First-principles data

With r²SCAN, we obtain for Mn5Ga3 [Cmmm] an elongation of the equilibrium shape of 1.05, a flatness of the equilibrium shape of 1.02, a mean surface energy of the equilibrium shape of 1.331 J/m², a formation energy of a 5 nm particle of -0.026 eV per atom and a sphericity of the equilibrium shape of 0.92.

With DD-r2SCANH, we obtain for KNaS3 [Cmc21] a computed band gap of 3.28 eV.

With HSE06, we obtain for sodium bismuth telluride (NaBiTe2) [R-3m] a computed least direct gap of 1.84 eV and a computed band gap with spin-orbit coupling of 0.75 eV.

Calculations on wurtzite BP [P63mc] with r²SCAN yield a net magnetic moment of 0.00 μB per atom.

Calculations on perovskite NdCu3Mn4O12 with r²SCAN yield a volume of 9.6 Å³ per atom.

With r²SCAN, we obtain for molybdenum manganese boride (Mo3Mn3B4) [Amm2] a density of 8.02 g/cm³, an energy above competing phases of 25 meV/atom, a cohesive energy of 5.58 eV/atom and a states at Fermi level of 0.31 per eV per atom.

With r²SCAN, we obtain for aluminum nitride (AlN) a computed band gap of 4.88 eV. Experimentally, it has a band gap of 6.02 eV (298 K, direct).

With r2SCAN with spin-orbit coupling, we obtain for S1 Te4 Zn5 [Imm2] a spin splitting at the valence edge in r2SCAN of 0.000 meV, a linear coefficient of the valence edge's spin splitting in r2SCAN of 0.18 eV Å, a share of Rashba's pattern in the valence edge's spins in r2SCAN of 22 %, a share of the valence edge's spins on one axis in r2SCAN of 92 % and an overall share of the valence edge's spins on one axis in r2SCAN of 85 %.

Calculations on the (010) surface of hafnium zinc nitride (Hf2ZnN) [Cmcm] (slab: large) with RPBE yield an adsorption energy of S by RPBE of -2.48 eV.

Calculations on Cd8 Ge7 P16 Si1 [I-4] (no spin) with r2SCANh yield a computed band gap of 1.92 eV.

With PET-MAD scaled to r2SCAN, in a cluster expansion on structures that the potential relaxed and DFT didn't, we obtain for CdIn2S4 [Fd-3m] (pair: Cd In) (remark: or higher) a temperature of full disorder by a learned potential's cluster expansion, scaled to DFT of 4000 K.

Calculations on the (001) surface of B2 Ca1 Ga2 O7 [Cmcm] with r²SCAN yield a surface energy of 1.21 J/m².

With r²SCAN, we obtain for Y4Zn3In intermetallic [R-3m] a formation energy of -0.45 eV per atom.

With r²SCAN, we obtain for O(i) in CoNi2 intermetallic [Immm] a binding energy of one added O atom of -0.20 eV, a volume that one added O atom takes up of 10.0 Å³ and a change of the cell's net moment with one O atom added of 0.88 μB.

With HSE06, we obtain for gallium selenide (GaSe2) [C2/m] a computed least direct gap of 0.85 eV.

Calculations on scandium silicide (Sc3Si2) [P4/mbm] with r2SCAN+rVV10 yield a bulk modulus of 97 GPa.

With r2SCAN+rVV10, we obtain for actinium manganese oxide (AcMnO3) [Pm-3m] a density of 8.89 g/cm³, an energy above competing phases of -68 meV/atom, a cohesive energy of 6.27 eV/atom and a states at Fermi level of 0.10 per eV per atom.

With r²SCAN, we obtain for cobalt aluminum germanide (Co6AlGe) [Fm-3m] a largest atomic moment of 1.66 μB, a magnetisation of 1.19 T, a size of the spin polarisation at Fermi level of 49 % and a lead of parallel spins over the best other order of 62 meV per magnetic atom.

Calculations on Ag2 Cd1 Se3 Si1 Te1 [P1] with r2SCAN+rVV10 yield a formation energy of -0.35 eV per atom.

Calculations on LaYBi intermetallic [P4/nmm] with r²SCAN yield a net magnetic moment of 0.05 μB per atom.

Calculations on the (10-10) surface of platinum bismuth telluride (Pt3Bi4Te2) [P31m] with RPA, on RPBE's structures yield an adsorption energy of CO in the RPA of -0.81 eV.

With r²SCAN, we obtain for copper zirconium sulfide (Cu4ZrS4) [I-42m] a bulk modulus of 80 GPa.

With r²SCAN, we obtain for the (100) surface of Ta6Ni16Ge7 [Fm-3m] (no spin) a surface energy of 2.24 J/m².

With learned potential, on a structure that it relaxed and DFT didn't, we obtain for the (001) surface of palladium mercury phosphide (Pd5HgP) [P4/mmm] an adsorption energy of OH by a learned potential, on a structure that it relaxed and DFT didn't of 0.59 eV.